DFT results

crystal; space group; case; method; result
Al2Ge2O7; C2/m; -; a calculation of effective masses (r2SCAN on HSE06's structure, without spin-orbit coupling); "lowest hole effective mass in any crystal direction 1.60 m₀; hole effective mass in the heaviest direction 14.37 m₀; splitting between the top two valence bands at the VBM 0.12 eV; smallest splitting between the lowest and next conduction bands near the conduction band minimum 3.64 eV; smallest energy separation to the next band among states near the valence band maximum 0.01 eV"
Zr3C2Bi2; R-3m; -; r2SCAN+rVV10; formation energy per atom -0.81 eV per atom
CaPtN; Pmmm; -; r2SCAN+rVV10; "width of the spectral range with hyperbolic behavior 2.14 eV; C* value in CIELAB colour space 2; CIE L* 72; CIELAB red–green component 1; CIELAB b* 2; minimum ħω_p over polarizations 0.88 eV"
CdSb2S4; Pnma; temperature: 300; Boltzmann equation in PET-OMAD, on a structure that the potential relaxed and DFT didn't; "direction-averaged lattice thermal conductivity at 300 K from the phonon BTE with a machine-learning interatomic potential 1.00 W/(m·K); largest eigenvalue of the κl tensor at 300 K (MLIP + BTE) 1.78 W/(m·K); phonon thermal conductivity κph in the direction where it is lowest, from the Boltzmann equation with an ML potential at 300 K 0.54 W/(m·K); ratio of maximum to minimum directional lattice thermal conductivity at 300 K from the Boltzmann transport equation with a machine learning interatomic potential 3.27; isotopically pure mean κL at 300 K (MLIP, BTE) 1.00 W/(m·K); average fractional linewidth Γ/ω at T = 300 K from the phonon BTE with an ML potential 6.0 %"
Cs4PtAu3; P-3m1; -; r2SCAN+rVV10; "width of the transparency window above the lowest plasmon 0.00 eV; width of the spectral range with hyperbolic behavior 0.82 eV; C* value in CIELAB colour space 4; CIE L* 59; CIELAB red–green component 4; CIELAB b* 1"
BaY2O4; Pnma; temperature: 300; r2SCAN meta-GGA; "phonon thermal conductivity κph in the direction where it is highest, from the Boltzmann equation with r2SCAN at 300 K 8.63 W/(m·K); Tr(κL)/3 of the isotopically pure material at 300 K (BTE, r2SCAN functional) 5.30 W/(m·K); four-phonon scattering rate of heat-carrying phonons normalized to their total rate at 300 K (Boltzmann equation, r2SCAN functional) 5 %; phonon mean free path at which the normalized cumulative κL reaches 0.5 (BTE with r2SCAN, T = 300 K) 30.6 nm"
Lu2Au3; I4/mmm; -; r2SCAN meta-GGA; magnetic moment per atom 0.00 μB/atom
Ti2NbSb; P4_2/mmc; -; r2SCAN meta-GGA; atomic volume 18.0 Å³/atom